DFT results

Q: What does r2SCAN+rVV10 give for V5Mo (space group C2/m, No. 12)?
A: The density of states within about 0.2 eV of the Fermi level is 1.363 states/eV per atom.